{"formula": "reaction Rh(acac)(CO)2* → Rh(acac)(CO)* + CO* on Rh(211) precovered with 1.7 acac per nm²", "case": "1.78 nm² cell, acac: acetylacetonate", "xc": "harmonic transition-state theory on r2SCAN+rVV10//rev-vdW-DF2", "remark": "the same calculation in rev-vdW-DF2 missed its lab check on clean surfaces' barriers; the slab's lower magnetic state isn't used; may be too fast, as any rise to the separated fragments isn't counted", "log10(k_1/s⁻¹), forward step, T = 200 °C": 9.0, "log10(k_1/s⁻¹), forward step, T = 300 °C": 9.6, "log10(k_1/s⁻¹), forward step, T = 400 °C": 10.0}
{"formula": "surface reaction HCHO(ads) → HCO(ads) + H(ads) on Mo(110) precovered with 2.3 ethylcyclopentadienyl groups per nm²", "case": "1.75 nm² cell", "xc": "harmonic transition-state theory on RPBE//rev-vdW-DF2", "log10(k_1/s⁻¹), forward step, T = 200 °C": 8.5, "log10(k_1/s⁻¹), forward step, T = 300 °C": 9.3, "log10(k_1/s⁻¹), forward step, T = 400 °C": 9.9, "log10(k_rev/s⁻¹) at 300 °C, per site at unit coverages": 7.6}
{"formula": "Langmuir–Hinshelwood step Ir(CH2CHCH2)(CO)3* + O* → Ir(CH2CCH2)(CO)3* + OH* on the (211) surface of Ir precovered with 7.7 O per nm²", "case": "1.82 nm² cell", "xc": "harmonic transition-state theory on RPBE//rev-vdW-DF2", "remark": "an adsorbed state may be short-lived; it may split as it lands; the barrier may be too high, as the path starts above the reactants' lowest state; may be too fast, as any rise to the separated fragments isn't counted", "log10 of the site-normalized forward rate constant in s⁻¹ at unit coverages, 200 °C": -13.6, "log10 of the site-normalized forward rate constant in s⁻¹ at unit coverages, 300 °C": -9.1, "log10 of the site-normalized forward rate constant in s⁻¹ at unit coverages, 400 °C": -5.9}
{"formula": "loss of one H atom from adsorbed H2O to the Ru(0001) surface, leaving OH* and H*, at a PF3 precoverage of 2.9 per nm²", "case": "1.02 nm² cell", "xc": "harmonic transition-state theory on RPBE//rev-vdW-DF2", "log10(k_1/s⁻¹), forward step, T = 200 °C": 2.5, "log10(k_1/s⁻¹), forward step, T = 300 °C": 4.2, "log10(k_1/s⁻¹), forward step, T = 400 °C": 5.5, "log10(k_rev/s⁻¹) at 300 °C, per site at unit coverages": 3.1}